Simulation summary

With r2SCAN+rVV10, we obtain for the reaction HfCpCl3 → C5H4Cl3Hf* + H* (by C-H scission; HfCpCl3 = trichloro(cyclopentadienyl)hafnium) at a full inhibitor layer of butanethiol (bound by BuSH → C4H9S* + ½ H2; 5.7 per nm²), less one molecule per cell, on clean (0001) facet of Ru (1.57 nm² cell) (remark: not checked against measurements) a reaction energy with the products still adsorbed, referenced to the separated reactants of 0.24 eV.